Computed values

tetragonal LaCoAs2 (P4/nmm), (001)-oriented surface / r2SCAN / surface energy σ: 1.4 J m⁻²
rhombohedral C6H12PN3 (R3m), (10-11)-oriented surface / r2SCAN / surface energy σ: 0.1 J m⁻²
monoclinic Na8As2Se (C2/m) / diffusion Monte Carlo on cohesion (with LDA's fixed nodes, against r2SCAN+rVV10) / diffusion Monte Carlo correction to the cohesive energy: -0.07 eV per atom
Ba3FeSbO7 (Cmcm) / r2SCAN / formation energy per atom: -2.5 eV per atom
trigonal PtAg2 (P-3m1), (10-10)-oriented surface / r2SCAN / surface energy σ: 1.3 J m⁻²
rhombohedral Fe7Ge (R-3m) / r2SCAN / volume per atom: 12 A^3/atom
monoclinic Mg3(BO3)(OH)2F (Pm) / r2SCAN+rVV10 / volume per atom: 9 A^3/atom
monoclinic Cs2BeO2 (P21/c) / HSE06 / calculated smallest direct gap: 4.18 eV / calculated band gap in the presence of spin-orbit coupling: 4.13 eV